formula  space group  functional  energy of mixing from CdSe and HgSe in the F-43m structure [meV/atom]
ordered Cd0.25Hg0.75Se  No. 215  PET-MAD-S 1.6 (machine-learned potential)  1.612